When model 3 of an O vacancy near the interface of SiO2 on polar 4H-SiC faces (0.6 Å into the amorphous SiO2 from interface 2, the C face, (000-1), of 4H-SiC against SiO2, at a site bonded to 1 C + 1 Si) is calculated with HSE06 (remark: one site in one model; one charge is only metastable; not converged with the cell's size; this method missed its lab check; includes rebonding), the vertical (+1 → 0) level relative to the valence band maximum of 4H-SiC is 2.08 eV, the Franck-Condon relaxation energy in charge state 0 after the vertical transition from +1 is 3.75 eV and the total mass-weighted displacement, +1/0 is 11.8 amu^½ Å. We ran HSE06 on C_i near the Al2O3/4H-SiC(0001) interface (d = 4.4 Å on the 4H-SiC side of interface 1 with Al2O3, Si face (0001), bonding 1C+2Si (q = +2), 1C+3Si (q = -2)) (remark: one site in one model; this method missed its lab check) and found that its vertical (+1 → 0) level relative to the valence band maximum of 4H-SiC is 2.23 eV, its Franck-Condon relaxation energy in charge state 0 after the vertical transition from +1 is 0.61 eV, its vertical (0 → +1) level relative to the valence band maximum of 4H-SiC is 1.09 eV, its Franck-Condon relaxation energy in charge state +1 after the vertical transition from 0 is 0.52 eV and its total mass-weighted displacement, +1/0 is 1.6 amu^½ Å.